Simulation summary

Within PBE, 4H-SiC (+1% biaxial strain in the (11-20) plane) is found to have a mean electron mass of 0.36 m_e. As measured, unstrained SiC (4H, P63mc) has an electron mass of 0.36 m_e (conductivity).

Within r2SCAN, Au (Fm$\bar{3}$m) (+1.5% biaxial strain in the (001) plane) is found to have a density of states within about 0.2 eV of the Fermi level of 0.273 states/eV per atom and a mean Fermi velocity of 14.25 10⁵ m/s.

Ga$_{6}$AlP$_{3}$As$_{4}$ (R3m) (-1% biaxial strain in the (0001) plane) was studied in PBEsol, where its mean electron mass equals 0.10 m_e.

Within PBE+U, Be$_{7}$EuAu$_{3}$ (R$\bar{3}$c) is found to have a volume of 14.5 Å³/atom.

Within PBEsol, In$_{3}$AlGa$_{2}$P$_{6}$ (P31m) is found to have a lowest optical phonon at the zone centre (negative if imaginary) of 62.62 cm⁻¹.

Within LDA, Pb$_{2}$SnTiO$_{6}$ (Fm$\bar{3}$m) (at 6 GPa) is found to have a hole mass (harmonic mean over directions) of 0.470 m_e.

Within LDA, ordered CoGe$_{0.125}$Si$_{0.875}$ (Cm) (remark: doubtful: it includes the strain energy of another functional's geometry) is found to have an energy of formation of -0.59 eV/atom.

Within r²SCAN+D3(BJ), NbW$_{3}$S$_{8}$ (Imm2) (-2% biaxial strain in the (010) plane) is found to have a longest distance from S to its first shell of neighbours of 2.438 Å and a strain normal to the (010) plane of 0.651 %.